DFT results

(11-20) SrAl surface (R-3m), d_slab = 11.2 Å by DFT (LDA) -> work function 3.26 eV